## wurtzite AlN (space group P63mc), Hf on Al's site next to Hf on Al's site, charge -1, spin 1/2, about Cs symmetry, nucleus: Al with 4 N at 1.77 to 1.90 Å, 3.32 Å from the atom with the most spin
DD-PBE0 on HSE06 geometries results
remark: the isotropic part lacks core polarization
isotropic hyperfine parameter a for ²⁷Al: 40.0 MHz
²⁷Al dipolar hyperfine coupling b (A∥ = a_iso + 2b): 2.51 MHz

## sapphire (alumina), Ca_Al–F_O center, charge +1, spin 1/2, about C1 symmetry, nucleus: Al with 6 O at 1.80 to 2.17 Å, 2.17 Å from the atom with the most spin
DD-PBE0 on HSE06 geometries results
remark: the isotropic part lacks core polarization
isotropic hyperfine parameter a for ²⁷Al: -26.1 MHz
²⁷Al dipolar hyperfine coupling b (A∥ = a_iso + 2b): 0.56 MHz